DFT (r2SCAN) gives the cubic strontium iron molybdate(111) surface (half a layer of Fe termination above SrO$_{3}$) a site-projected magnetic moment of the outermost Fe atoms of 2.98 Bohr magnetons.

r2SCAN+U gives the alpha-ferrous sulphate(112) surface (Cmcm, No. 63) (O termination above O) a site-projected magnetic moment of the outermost Fe atoms of 3.39 Bohr magnetons.

r2SCAN+U predicts that the triclinic VCaO$_{3}$(110) surface (P$\bar{1}$, No. 2) (O termination above O and Ca) has a site-projected magnetic moment of the outermost V atoms of 0.73 Bohr magnetons.

DFT (r2SCAN) gives the (101) surface of Mn3Al5 (I4/mmm) (ending in half a plane of Mn over Al) a site-projected magnetic moment of the outermost Mn atoms of 3.63 Bohr magnetons.

DFT (r2SCAN) gives the tetragonal Mn$_{2}$BaP$_{2}$(101) surface (I4/mmm, No. 139) (P termination above Mn) a site-projected magnetic moment of the outermost Mn atoms of 3.84 Bohr magnetons.

DFT (r2SCAN) gives the (201) surface of La3Ni2O7 (Cmcm) (ending in Ni over La and 2 O) a site-projected magnetic moment of the outermost Ni atoms of 1.29 Bohr magnetons.

DFT (r2SCAN) gives the cubic Ga$_{2}$Co$_{21}$B$_{6}$(100) surface (Fm$\bar{3}$m, No. 225) (half a layer of Ga termination above B) a site-projected magnetic moment of the outermost Co atoms of 1.93 Bohr magnetons.

DFT (r2SCAN) predicts that the trigonal IrAgSbO$_{6}$(10$\bar{1}$2) surface (P$\bar{3}$1c, No. 163) (2 O termination above 2 O and IrSb) has a site-projected magnetic moment of the outermost Ir atoms of 0.24 Bohr magnetons.

DFT (r2SCAN) predicts that the orthorhombic IrBa$_{2}$O$_{5}$(001) surface (Pnma, No. 62) (Ba termination above O) has a site-projected magnetic moment of the outermost Ir atoms of 1.02 Bohr magnetons.

DFT (r2SCAN) predicts that the orthorhombic CoFe$_{7}$(013) surface (Immm, No. 71) (half a layer of Fe termination above Fe, Fe, Fe and Co) has a site-projected magnetic moment of the outermost Fe atoms of 3.15 Bohr magnetons and a site-projected magnetic moment of the outermost Co atoms of 1.94 Bohr magnetons.

DFT (r2SCAN) gives the hexagonal Fe$_{6}$ScGe$_{6}$(0001) surface (P6/mmm, No. 191) (half a layer of Ge termination above Ge) a site-projected magnetic moment of the outermost Fe atoms of 2.73 Bohr magnetons.

DFT (r2SCAN) predicts that the (001) surface of BaCu3O4 (Cmmm) (ending in half a plane of Ba over Cu3O4) has a site-projected magnetic moment of the outermost Cu atoms of 0.54 Bohr magnetons.

DFT (r2SCAN) gives a (001)-oriented surface of tetragonal NdMn2Si2 (I4/mmm, tetragonal) (a half-occupied layer of Nd termination above Si) (remark: 4f moments left out) a site-projected magnetic moment of the outermost Mn atoms of 3.53 Bohr magnetons.

DFT (r2SCAN) predicts that the A-site-ordered perovskite V$_{4}$Cu$_{3}$AgO$_{12}$(100) surface (half a layer of V termination above 4 O) has a site-projected magnetic moment of the outermost V atoms of 0.04 Bohr magnetons.

r2SCAN+U+rVV10 gives the hexagonal NiCsI$_{3}$(11$\bar{2}$0) surface (P6$_{3}$/mmc, No. 194) (half a layer of CsNiI termination above I) a site-projected magnetic moment of the outermost Ni atoms of 1.57 Bohr magnetons.

DFT (r2SCAN) predicts that the cubic AlMn$_{3}$C(110) surface (Pm$\bar{3}$m, No. 221) (half a layer of Mn termination above MnAlC) has a site-projected magnetic moment of the outermost Mn atoms of 3.53 Bohr magnetons.